ZnHfAsN [Pmmn]
functional: r2SCAN
computed band gap: 0.70 eV

Al2ZnCaGeTe3 [P21]
functional: HSE06
computed band gap: 1.53 eV

LiCa7Mn8Te8O48 [P312]
functional: r²SCAN+U
computed band gap: 0.00 eV

CaGa2O7B2 [R-3c]
functional: DD-r²SCANH with spin-orbit coupling
computed band gap: 8.17 eV

CdCsAs [P4/nmm]
functional: DD-RSH-CAM with spin-orbit coupling
computed band gap: 0.92 eV

Rb4NaVWO4F8 [Cm]
functional: r²SCAN+rVV10
computed band gap: 3.42 eV

Al2BiLaO6 [R3]
functional: HSE06
computed band gap: 4.69 eV

W2O9B2 [R-3c]
functional: HSE06
computed band gap: 3.26 eV